Computed values

We ran HSE06 fit to orders on CaMn2SnO6 (space group No. 146) (transition: Curie) and found that its mean-field Curie temperature from HSE06 energy mapping is 235 K, its Weiss temperature θ from exchange constants fitted to HSE06 spin-configuration energies is 208 K, its spin-wave bandwidth (HSE06, total-energy mapping) is 65 meV and its spin stiffness D (HSE06, fit to magnetic orderings) is 63 meV Å².